Calculations on the Co_Al defect in w-AlN with r2SCAN with HSE06 band edges (remark: this method missed its lab check on levels) yield a zero-phonon transition energy for electron capture by the q = 0 defect of 3.11 eV, a structural relaxation energy after a defect of charge 0 captures an electron of 0.59 eV, a mean energy of the phonons coupled to electron capture by a center of charge 0 of 88 meV, a HR factor S, lower limit (e⁻ capture, charge state 0) of 6.7, a classical barrier for nonradiative electron capture in the 0 charge state of 2.70 eV and a PL band width W(300 K) for electron capture by the 0 state of 0.56 eV.